Calculated properties

| Formula | Symmetry | Case | Theory | Remark | Surface energy γ [J m-2] |
|---|---|---|---|---|---|
| KNaMg3O4 | P-1 | (1 0 1) facet | r2SCAN | - | 0.74 |
| CaPd3As2 | C2/m | (11-3) surface | r2SCAN | - | 0.88 |
| Ta2Nb2C3 | C2/m | (001) surface | r2SCAN | - | 2.51 |
| CaNd5Mg3 | P6_3/mcm | (30-34) facet | r2SCAN | - | 0.88 |
| Fe13Co3 | P4/mmm | (2 1 1) facet | r2SCAN | - | 2.74 |
| ThIr3 | R-3m | (0001) surface | r2SCAN | - | 1.99 |
| ThRu3Si2 | P6/mmm | (20-21) surface | PBEsol | - | 2.07 |
| TaNb2B4 | Immm | (1 1 2) facet | r2SCAN | - | 2.76 |
| hP12-WB2 | P63/mmc | (20-25) surface | PBEsol | - | 2.77 |
| LaTi7Ta8C16 | P-1 | (3 0 1) facet | PBEsol | - | 1.41 |
| Hg8Cd7SbO16 | C2/m | (1 2 0) facet | r2SCAN | - | 0.49 |
| ThZn2 | P6/mmm | (11-22) surface | r2SCAN+rVV10 | - | 1.39 |
| Ca3Zn2Ga | C2/c | (010) surface | r2SCAN | - | 0.52 |
| Dy3Mn2Co7 | R-3m | (01-15) facet | r2SCAN | - | 1.82 |
| Mo6Fe3NiN2 | P2_1 | (0 0 1) facet | r2SCAN | - | 2.86 |
| Sr3Sn2Se7 | P2_1/c | (1 0 0) facet | r2SCAN+rVV10 | - | 0.43 |
| Nb4Mo3Ru | Pmmm | (0 1 1) facet | r2SCAN | - | 3.07 |
| Pd4Zn | R-3m | (01-18) facet | r2SCAN+rVV10 | - | 1.84 |
| Zr2Zn3Ga3 | Pmmm | (111) surface | r2SCAN | - | 1.68 |
| CuCd8Sb15 | P1 | (100) surface | r2SCAN+rVV10 | perhaps lowered by a distortion | 0.51 |
| NdCo2B2 | I4/mmm | (1 0 5) facet, no spin | r2SCAN | - | 2.11 |
| Tl8Ti8W7O34(SO6)F8 | C2 | (1 1 -1) facet | r2SCAN | - | 0.28 |
| DyHf4O2N4 | Cmcm | (1 3 0) facet | r2SCAN | - | 1.45 |
| orthorhombic lanthanum cuprate | - | (1 3 1) facet | r2SCAN | - | 1.04 |
| CaNi2Ge2 | I4/mmm | (1 0 3) facet, no spin | r2SCAN | - | 1.05 |
| Heusler Ru2TaGa | Fm-3m | (110) surface | r2SCAN+rVV10 | - | 3.05 |
| La3AuO | Pnma | (0 0 1) facet | r2SCAN | - | 0.99 |
| CuAuInGaTe4 | I-4 | (1 1 0) facet | r2SCAN+rVV10 | - | 0.40 |
| BiNiSe | P2_13 | (2 0 1) facet, no spin | RPBE | - | 0.31 |
| BaCu4Ge2 | R-3m | (11-20) facet | r2SCAN | - | 0.86 |
| ordered Mg0.75Cd0.25S | Pmn2_1 | (1 0 0) facet | r2SCAN | - | 0.60 |
| GaGeSb | P-3m1 | (01-14) surface | r2SCAN+rVV10 | - | 0.81 |